Q: What does GLLB-SC give for a 2D sheet of ScSbSeTe2 (biaxial strain ε_∥ = +1%)?
A: The harmonic mean of the directional hole effective masses is 0.267 mₑ.

Task: estimate the SCAN result for lithium niobate [C2/m, no. 12].
Answer: harmonic mean of the directional hole effective masses 1.493 mₑ

Task: estimate the PBE+D3(BJ) result for gallium(II) sulfide [R-3m, no. 166].
Answer: harmonic mean of the directional hole effective masses 0.375 mₑ

Q: What does BLYP+D3 give for CaCu2O4 [I4_1/a, no. 88] ((001)-plane biaxial strain: -4.5%) (remark: doubtful)?
A: The harmonic mean of the directional hole effective masses is 3.415 mₑ.

Q: What does RPBE+D3 give for ordered In0.5Al0.5Sb [Pmn2_1, no. 31]?
A: The harmonic mean of the directional hole effective masses is 0.084 mₑ.

Task: estimate the GLLB-SC result for potassium hexabromotellurate [Fm-3m, no. 225] (P = 2 GPa).
Answer: harmonic mean of the directional hole effective masses 1.338 mₑ

Q: What does DFT-PBE give for ordered GaP0.75As0.25 [Cm, no. 8] (uniaxial strain ε = +1.5% along [010])?
A: The harmonic mean of the directional hole effective masses is 0.171 mₑ, the strain energy is 1.719 meV per atom and the uniaxial stress (tension positive) is 1.801 GPa.

Task: estimate the PW91 result for MgZnO2 [P3m1] (+0.5% biaxial strain in the (0001) plane).
Answer: harmonic mean of the directional hole effective masses 0.864 mₑ, strain energy 0.420 meV per atom and mean in-plane stress (negative in compression) 1.008 GPa

Task: estimate the LAK result for SnGeO4 [Pmn21] (+2% biaxial strain in the (010) plane).
Answer: harmonic mean of the directional hole effective masses 1.710 mₑ

Q: What does DFT-r2SCAN give for a 2D sheet of ordered W0.5Mo0.5S2 (uniaxially strained in-plane by +2%, normal to a shortest lattice vector)?
A: The harmonic mean of the directional hole effective masses is 2.131 mₑ, the strain energy is 4.784 meV per atom and the uniaxial stress (tension positive) is 2.645 N/m.

Q: What does DFT-PBE give for beta-silicon nitride (-3% [1-100] uniaxial strain, lateral dimensions fixed)?
A: The harmonic mean of the directional hole effective masses is 1.001 mₑ, the strain energy is 12.11 meV per atom and the uniaxial stress (tension positive) is -12.20 GPa.

Task: estimate the DFT-r2SCAN result for H2ZrTeO6 [R-3, no. 148] (P = 8 GPa) (remark: doubtful).
Answer: harmonic mean of the directional hole effective masses 1.095 mₑ

Q: What does LDA (VWN) give for ordered W0.5Mo0.5Te2 [P-6m2, no. 187] (remark: doubtful)?
A: The harmonic mean of the directional hole effective masses is 0.544 mₑ.

Q: What does GLLB-SC give for MgGeO2 [Pnma, no. 62]?
A: The harmonic mean of the directional hole effective masses is 0.990 mₑ.

Task: estimate the vdW-DF2 result for Li4SiGeO6 [Cm].
Answer: harmonic mean of the directional hole effective masses 2.872 mₑ

Q: What does DFT-PBEsol give for Ba5P4 [Pnma, no. 62] (uniaxial strain ε = +1.6% along [001])?
A: The harmonic mean of the directional hole effective masses is 0.676 mₑ, the strain energy is 1.453 meV per atom and the uniaxial stress (tension positive) is 0.918 GPa.

Task: estimate the SCAN result for ordered LiTa0.5Nb0.5O3 [R-3, no. 148] (uniaxial strain ε = +2% along [1-100]) (remark: doubtful).
Answer: harmonic mean of the directional hole effective masses 1.764 mₑ

Task: estimate the DFT-PBEsol result for HfZr2O6 [Immm, no. 71] (remark: doubtful).
Answer: harmonic mean of the directional hole effective masses 0.699 mₑ

Q: What does LAK give for ordered ScTa0.5Nb0.5O4 [C2, no. 5] (in the unit cell of Y2TaNbO8)?
A: The harmonic mean of the directional hole effective masses is 1.726 mₑ.

Task: estimate the PBE+D3 result for montroydite (HgO) [Pnma].
Answer: harmonic mean of the directional hole effective masses 1.298 mₑ

Q: What does PBEsol+D3(BJ) give for MgZn2Te3 [P3m1, no. 156]?
A: The harmonic mean of the directional hole effective masses is 0.236 mₑ.

Q: What does DFT-PBE give for ordered Hf0.5Zr0.5GeO4 [I-4, no. 82] ((100)-plane biaxial strain: +1%) (remark: doubtful)?
A: The harmonic mean of the directional hole effective masses is 1.419 mₑ.

Q: What does DFT-PBE give for lutetium tantalate [Cmmm, no. 65] (remark: doubtful)?
A: The harmonic mean of the directional hole effective masses is 2.224 mₑ.

Q: What does DFT-r2SCAN give for Cs3CuS [P6_3/mmc, no. 194]?
A: The harmonic mean of the directional hole effective masses is 3.415 mₑ.